Computed values

With DFT (r2SCAN), we obtain for the rubidium potassium copper fluoride RbKCuF6 (space group P312, no. 149) a field gradient Vzz (F) of 27.0 ×10²¹ V/m² and a field gradient's asymmetry (F) of 0.04.
With DFT (r2SCAN), we obtain for Cu1 Ga1 Mg3 Pt1 Y3 (space group P-6, no. 174) a field gradient Vzz (Y) of 4.86 ×10²¹ V/m², a field gradient's asymmetry (Y) of 0.06, a field gradient Vzz (Mg) of -0.17 ×10²¹ V/m², a field gradient's asymmetry (Mg) of 0.95, a quadrupole coupling size (Mg) of 0.839 MHz and a highest NQR line (Mg) of 0.224 MHz.
With r²SCAN+U, we obtain for TlSr4Fe2O9 (space group Fmm2) a field gradient Vzz (Tl) of -47.4 ×10²¹ V/m², a field gradient's asymmetry (Tl) of 0.53, a field gradient Vzz (Fe) of 3.08 ×10²¹ V/m² and a field gradient's asymmetry (Fe) of 0.08.
Calculations on the Y-Pd-Pt compound YPdPt (space group Cmcm, no. 63) with DFT (r2SCAN) yield a field gradient Vzz (Y) of -5.17 ×10²¹ V/m², a field gradient's asymmetry (Y) of 0.17, a field gradient Vzz (Pd) of -13.8 ×10²¹ V/m², a field gradient's asymmetry (Pd) of 0.97, a quadrupole coupling size (Pd) of 221 MHz and a highest NQR line (Pd) of 58.7 MHz.
Calculations on As2 La6 Sb3 Te1 (space group C2/m, no. 12) with r²SCAN+rVV10 yield a field gradient Vzz (As) of -0.78 ×10²¹ V/m², a field gradient's asymmetry (As) of 0.08, a quadrupole coupling size (As) of 5.88 MHz, a highest NQR line (As) of 2.94 MHz, a field gradient Vzz (Te) of -1.98 ×10²¹ V/m² and a field gradient's asymmetry (Te) of 0.13.
Calculations on the Sr-Au-Zn-Al compound Sr2Au6ZnAl (space group C2/m, no. 12) with DFT (r2SCAN) yield a field gradient Vzz (Sr) of 2.02 ×10²¹ V/m², a field gradient's asymmetry (Sr) of 0.02, a quadrupole coupling size (Sr) of 14.9 MHz, a highest NQR line (Sr) of 2.49 MHz, a field gradient Vzz (Zn) of -6.04 ×10²¹ V/m² and a field gradient's asymmetry (Zn) of 0.08.
Calculations on Fr2 Hf1 Li2 Po4 (space group C222, no. 21) with r²SCAN+rVV10 yield a field gradient Vzz (Fr) of -7.77 ×10²¹ V/m², a field gradient's asymmetry (Fr) of 0.57, a field gradient Vzz (Hf) of 1.59 ×10²¹ V/m², a field gradient's asymmetry (Hf) of 0.26, a quadrupole coupling size (Hf) of 130 MHz and a highest NQR line (Hf) of 27.6 MHz.
With r²SCAN+rVV10, we obtain for the strontium hafnium antimonide SrHfSb2 (space group R-3m, no. 166) a field gradient Vzz (Sr) of -0.15 ×10²¹ V/m², a field gradient's asymmetry (Sr) of 0.00, a quadrupole coupling size (Sr) of 1.12 MHz, a highest NQR line (Sr) of 0.186 MHz, a field gradient Vzz (Hf) of -5.89 ×10²¹ V/m² and a field gradient's asymmetry (Hf) of 0.00.